DFT results

Q: What does MACE-MPA-0 (machine-learned potential) give for CaScCu₂Ge₂ (space group P3̄m1)?
A: The E_form is -0.6 eV/atom.

Task: estimate the PBEsol result for the Fe₂Si(101) surface (space group P4/mmm) (t_film = 10.5 Å).
Answer: surface formation energy 3.0 J/m2

Task: estimate the r2SCAN result for ErV₂Ga₄ (space group I4/mmm).
Answer: magnetization M 0.4 Bohr magnetons per atom

Q: What does optB88-vdW give for CuAg₅Sn₂Sb₂ (space group Pm) (remark: doubtful: it includes the strain energy of another functional's geometry)?
A: The E_form is 0.2 eV/atom.

Q: What does vdW-DF2 give for Y₃ScGe₈ (space group C222)?
A: The D(E) averaged from about 0.4 eV below to about 0.4 eV above EF is 0.393 states/eV per atom.

Q: What does r2SCAN give for Hf2FeIr2CoGa2 (space group P-4m2)?
A: The D(E) averaged from about 0.4 eV below to about 0.4 eV above EF is 0.230 states/eV per atom, the spin polarisation of the electronic states near the Fermi level is 17.72 % and the highest spin moment of any atom is 1.357 μB.

Q: What does r2SCAN give for neutral Va_V in Ti₂VMo₅ (space group I4/mmm) (32-atom host supercell)?
A: The D(E) averaged from about 0.4 eV below to about 0.4 eV above EF is 0.959 states/eV per atom.

Task: estimate the LDA (VWN) result for the (110) surface of ZrPd2In (space group P4/mmm) (7.2 Å film).
Answer: D(E) averaged from about 0.2 eV below to about 0.2 eV above EF 0.758 states/eV per atom

Q: What does PBEsol give for Lu8CNO6 (space group Fm-3m)?
A: The volume is 13 Å^3/atom.

Q: What does rev-vdW-DF2 give for the (010) surface of YRh2Bi2 (space group Pmmn) (7.1 Å film)?
A: The work function Φ is 4.0 eV.

Task: estimate the r2SCAN result for a neutral Ti vacancy in TiMnPd6 (space group P4/mmm) (32-atom cell, from the pure elements).
Answer: formation energy 4.1 eV

Task: estimate the r2SCAN+SOC result for Y2Zn3 (space group Cmcm) (remark: doubtful: it includes the strain energy of another functional's geometry).
Answer: E_form -0.4 eV/atom

Q: What does LDA give for the Ir₈Pd(100) surface (space group I4/mmm) (t_film = 8.1 Å) (remark: doubtful: it includes the strain energy of another functional's geometry)?
A: The surface formation energy is 3.9 J/m2.

Task: estimate the r2SCAN result for RuCo₂Ni₃Al₆ (space group Pmm2).
Answer: magnetization M 0.1 Bohr magnetons per atom

Task: estimate the HSE06 result for neutral V_Sn (site 7 of 7) in ordered Sn₀.₄₃₇₅Ge₀.₅₆₂₅ (space group P3m1) (Ge-rich limit, 48-atom supercell) (remark: doubtful: it includes the strain energy of another functional's geometry).
Answer: formation energy 2.6 eV

Q: What does HSE06 give for beta-Al₂TiO₅ (space group Cmcm)?
A: The calculated largest gap near EF is 4.748 eV and the calculated energy of the lowest unoccupied state relative to the highest occupied state is 4.748 eV.

Task: estimate the r2SCAN result for Au_Co in Fe₇Co (space group Fmmm) (1/4 substitution) (remark: doubtful: it relaxed to a cell whose proportions differ from the given one's by over 8%).
Answer: energy of substitution 0.5 eV

Task: estimate the PET-OMAD-S (machine-learned potential) result for the (11-20) surface of Pb2CdSnSe4 (space group R3m) (4.2 Å film).
Answer: surface formation energy 0.2 J/m2

Q: What does OFR2 give for Cu substituting for Zn (8-fold site) in Ca5Zn3 (space group Fmmm) (1 in 12)?
A: The D(E) averaged from about 0.4 eV below to about 0.4 eV above EF is 0.837 states/eV per atom.

Q: What does r2SCAN give for neutral Cd_P in Pt₅CdP (space group P4/mmm) (28-atom supercell, referenced to the pure elements) (remark: doubtful)?
A: The formation energy is 3.5 eV.

Q: What does HISS give for the BaMgH₄(110) surface (space group Cmcm) (t_film = 7.9 Å)?
A: The calculated band gap is 3.5 eV.

Q: What does PBEsol give for neutral Pb_Ta in K₃Ta₂PbO₉ (space group P3̄m1) (30-atom host supercell)?
A: The D(E) averaged from about 0.4 eV below to about 0.4 eV above EF is 0.592 states/eV per atom.

Task: estimate the HSEsol result for Y substituting for Ca (next to 6 Ca and 8 Pd) in Ca3LaPd4 (space group P4/mmm) (1 in 12).
Answer: D(E) averaged from about 0.4 eV below to about 0.4 eV above EF 0.317 states/eV per atom

Q: What does N12-SX give for the KCN(001) surface (space group Pmmn) (t_film = 10.5 Å)?
A: The calculated band gap is 6.3 eV.

Task: estimate the PBEsol result for the Pd₃Se₂(100) surface (space group Cmcm) (t_film = 3.6 Å).
Answer: surface formation energy 0.4 J/m2

Q: What does HSE06 give for neutral V_Si (site 5 of 6) in Si₂CGe (space group Pmm2) (48-atom supercell, referenced to the pure elements) (remark: doubtful: it includes the strain energy of another functional's geometry)?
A: The formation energy is -0.4 eV.

Task: estimate the r2SCAN result for CdHg₂Mg₂S₄Se (space group Imm2).
Answer: D(E) averaged from about 0.4 eV below to about 0.4 eV above EF 0.193 states/eV per atom

Task: estimate the r2SCAN+SOC result for CaSn₂Te₃ (space group Immm) (remark: doubtful: it includes the strain energy of another functional's geometry).
Answer: E_form -0.8 eV/atom

Q: What does PBEsol give for Mg₂Cd₂S₃Se (space group P4/mmm)?
A: The bulk modulus is 79 GPa.

Task: estimate the PET-MAD-S 1.6 (machine-learned potential) result for Y₉ZnGa₂ (space group Cmmm).
Answer: bulk modulus 47 GPa

Task: estimate the PET-OMat-S (machine-learned potential) result for MgIr₂Zn₆ (space group R3̄m) (remark: without LO-TO splitting).
Answer: highest Γ-point phonon frequency 357 cm^-1

Task: estimate the mBJ result for Cu₂Ga₂TeS₃ (space group C2).
Answer: harmonic mean of the directional hole effective masses 0.568 m₀